First-principles data

According to RPBE//r2SCAN+rVV10, the ligand transfer Cl* + Hacac → acac* + HCl, which hands acac to a top Hf atom (originally bonded to 4 O and 3 Cl) on chlorinated monoclinic HfO2(-111) surface at a Cl coverage of 9.2 nm⁻² (surface area of 1.31 nm² per cell) (remark: r2SCAN+rVV10 missed its lab check on barriers; a far lower form of the product probably exists; a higher saddle may lie on the way; a lower path may exist; includes the strain of a crowded layer) has a backward barrier from the adsorbed product state of 0.78 eV.
According to HSE06-D3(BJ)//r2SCAN+rVV10, the reaction N-H* + SiH2(NEt2)2 → N-SiH2(NEt2)* + HNEt2 (first ligand exchange) on NH2- and H-passivated Si(100)-2×1 with one of each per dimer, lined up on opposite sides of the dimer row (in-plane supercell area of 1.18 nm²) (remark: r2SCAN+rVV10 missed its lab check on barriers; a higher saddle may lie on the way; crowded by its periodic images; the by-product is still bonded) has a backward activation energy from the adsorbed product complex of 0.44 eV.
According to RPBE//r2SCAN+rVV10, the etch step *SH + *SH → *S + H2S(g) (H2S forming from SH and a neighbouring SH; once the site has reacted with 2 HF) on bare zinc-blende ZnS(110) (surface area of 1.22 nm² per cell) (remark: not checked against measurements; a higher saddle may lie on the way; a lower path may exist; the initial surface may have a lower form; the saddle covers only a later part of the step; the saddle covers only part of the step; the saddle may be that of another motion) has a backward barrier from the adsorbed product state of 1.87 eV.
At the rev-vdW-DF2//r2SCAN+rVV10 level, the reaction Zr(NMe2)4 → Zr(NMe2)3* + NMe2* (dissociative adsorption) on bare anatase TiO2(101) (1.16 nm² cell) (remark: r2SCAN+rVV10 missed its lab check on barriers; a higher saddle may lie on the way; crowded by its periodic images; the saddle covers only a later part of the step; the saddle covers only part of the step) shows a reverse barrier of 0.03 eV.
According to RPBE, trivalent Si center back-bonded to two Si atoms and one O atom near the Si(001)/Al2O3 interface (0.6 Å into the Si from interface 2, the lower (001) face of Si against Al2O3, total charge 0, reaction: Si-F + H2O → Si-OH + HF) (remark: one path at one site in one model; an end point may not be fully relaxed; the path dips below its end; not checked against measurements) has a reverse barrier of 0.47 eV and an energy of reaction (final minus initial state) of 1.36 eV.
According to HSE06-D3(BJ)//r2SCAN+rVV10 with a ωB97M-V cluster correction, the etch step (*C)2(*CH)CH + NF2(g) → (*C)2(*CH)C• + NHF2(g) (NF2• taking H) on C(100)-(2×1):H diamond with one H per dimer C (simulation cell of 1.01 nm²) (remark: r2SCAN+rVV10 missed its lab check on barriers; semilocal DFT tends to lower or remove radicals' barriers; the product is barely a minimum) has a backward barrier from the surface-bound products of 0.06 eV.
According to HSE06-D3(BJ)//r2SCAN+rVV10 with a ωB97M-V cluster correction, the etch step (*Ge)GeF3 + HF(g) + H2O(g) → *GeH + GeF4(g) + H2O(g) (HF breaking the last Ge-Ge back bond, with H2O as the proton's relay; once the site has reacted with 2 HF) on Ge(111) surface with each topmost Ge atom bonded to one H atom (simulation cell of 1.25 nm²) (remark: r2SCAN+rVV10 missed its lab check on barriers; a barrierless path may exist; a lower path may exist; may include the relief of strain in an etched pit; other bonds change too) has a backward barrier from the surface-bound products of 1.07 eV.
At the HSE06-D3(BJ)//r2SCAN+rVV10 level, the etch step COF2(g) → COF (on 1 As) + F (on 1 In) (COF2 breaking its C-F bond) on InAs(110) at zero adsorbate coverage (surface area of 1.57 nm² per cell) (remark: not checked against measurements; a higher saddle may lie on the way; the path starts from an adduct; the saddle covers only a later part of the step; the saddle covers only part of the step) shows a reverse barrier of 1.08 eV.